## MnCu2O5 [C2/m], neutral vacancy on the oxygen sublattice (2-fold site), 32-atom cell
r2SCAN results
largest shift of a host atom: 0.314 Å

## Ti2WCu [P4/mmm], neutral oxygen interstitial, 32-atom cell
r2SCAN results
largest shift of a host atom: 0.369 Å

## PbBPO5 [P3_121], neutral lithium interstitial, 24-atom cell
HSE06 results
largest shift of a host atom: 0.797 Å

## Ag6TeO8 [R-3], neutral silver self-interstitial, 30-atom cell
r2SCAN results
largest shift of a host atom: 1.369 Å

## In8P4As3Sb [P3m1], neutral In interstitial, 48-atom cell
r2SCAN results
largest shift of a host atom: 0.203 Å

## lacroixite (NaAlPO4F), neutral oxygen self-interstitial, 48-atom cell
HSE06 results
largest shift of a host atom: 0.859 Å

## CsFeF3 [Pm-3m], neutral H interstitial, 35-atom cell
r2SCAN results
largest shift of a host atom: 0.234 Å

## Sr2MgIn7 [P-4m2], neutral strontium self-interstitial, 40-atom cell
r2SCAN results
largest shift of a host atom: 2.238 Å

## Fe8Ga [I4/mmm], neutral Ga-on-Fe antisite (14-fold site), 27-atom cell
r2SCAN results
largest shift of a host atom: 0.046 Å

## Ti5P3 [P63/mcm], neutral P interstitial, 32-atom cell
r2SCAN results
largest shift of a host atom: 0.087 Å

## SrCu4As2 [P4_2/mnm], neutral arsenic self-interstitial, 28-atom cell
r2SCAN results
largest shift of a host atom: 0.929 Å

## CsCl2 [I4/mmm], neutral vacancy on the chlorine sublattice (6-fold site), 30-atom cell
r2SCAN results
largest shift of a host atom: 0.922 Å

## Ti2Co [I4/mcm], neutral vacancy on the titanium sublattice, 24-atom cell
r2SCAN results
largest shift of a host atom: 1.382 Å

## K3YCl6 [R-3], neutral chlorine self-interstitial, 30-atom cell
r2SCAN results
remark: doubtful: the cell, or its vacuum, may be too small for this result
largest shift of a host atom: 1.145 Å

## ordered CdSe0.5Te0.5 [Cm], neutral cadmium self-interstitial, 32-atom cell
r2SCAN results
largest shift of a host atom: 0.318 Å

## CaMgCu [Pbcm], neutral argon interstitial, 24-atom cell
r2SCAN results
largest shift of a host atom: 0.663 Å